Computed values

uncovered (0001) face of cobalt, surface Co atom (bonded to H and 9 Co; level with the adsorbate-free surface's top heavy atom; one of 2 alike) beside reacted SiHMe3 (split into C3H9Si (on Co) and H (on Co)), surface coverage 1.19 nm⁻² by PBEsol ΔSCF on r2SCAN+rVV10 geometries (remark: its lab check passed, but had no case like this; other products may be lower; about the mean of a spin-split line) => E_B(Co 2p3/2) − E_B(substrate Co 2p3/2) -0.17 eV
interstitially dissolved N at the [11̄0] symmetric tilt Σ3 (112) grain boundary in CsCl-type IrAl, 0.88 nm² per solute atom by PBEsol (remark: not checked against measurements) => Rice-Wang change in work of separation per solute atom, solute at its most stable site on either fracture surface (negative if embrittling) -0.92 eV